At the one-shot HSE06 on r2SCAN+rVV10 orbitals and geometries level, an unsupported (001) nanosheet comprising 6 cationic layers of m-ZrO<sub>2</sub> (P21/c) (2×1 cell, bare, 2 Nd_Zr + 1 V_O per 54 Å² cell, dopants in the second cation layer) (remark: the same calculation in r2SCAN+rVV10 missed its lab check; includes a lasting rearrangement of the host; the doped film is only metastable with the dopants in the middle; includes a rearrangement of a face with the dopants in the middle) shows a segregation energy from the film's middle (negative if favorable) of -0.640 eV per Nd. According to r2SCAN+rVV10, a free-standing (100) film of 6 cation layers cut from polar orthorhombic (Pca21) Hf0.5Zr0.5O2 (polar axis c, Hf and Zr in alternate planes, 1×2 cell, bare, doped with 2 Nd for Hf and 1 O vacancy per 51 Å² cell, dopants in the outermost cation layer at the face with the lower vacuum level before doping) (remark: this method missed its lab check; the doped film is only metastable; the doped film is only metastable with the dopants in the middle) has a segregation energy from the film's middle (negative if favorable) of -0.952 eV per Nd.